First-principles data

* gaseous MgBr2⁻, doublet, anion of: magnesium dibromide: ωB97X-D3(BJ) Mg–Br interatomic distance (central atom to ligand) 2.462 Å, bond angle ∠(Br–Mg–Br) 117 °